Computed values

PBEsol+DMFT predicts that a P dopant on a S site (P_S) (site 3 of 4) in W2MoVS8 (space group No. 44) (1 in every 16 substituted) has a largest paramagnetic-state d-shell local moment at long times of 0.281 μB and a largest instantaneous d-shell magnetic moment of 1.793 μB.